First-principles data

gaseous Ir(NH2)2F4 was studied in PW6B95-D3(BJ)//ωB97X-D3(BJ) (remark: the doublet is spin-contaminated, so the true gap may be twice this; strong spin-orbit coupling is left out), where its doublet-minus-quartet energy equals 26.3 kJ mol⁻¹.